DFT results

FNa<sub>2</sub>O<sub>2</sub>Rh (P-3m1, #164)
functional: rSCAN
remark: doubtful: it includes the strain energy of another functional's geometry
E<sub>form</sub>: -1.8 eV/atom

BaPtSiZn<sub>2</sub> (I4mm, #107)
functional: r2SCAN
ρ<sub>0λ</sub> along c: 16.85 10⁻¹⁶ Ω m²

C<sub>2</sub>O<sub>4</sub>Si (C2/c, #15)
functional: rev-vdW-DF2
remark: doubtful: it includes the strain energy of another functional's geometry
E<sub>form</sub>: -1.2 eV/atom

Ca2InSbO6 (C2/m), -0.8% biaxial strain in the (100) plane
functional: PBEsol
remark: without LO-TO splitting
top zone-centre optical mode: 729 cm^-1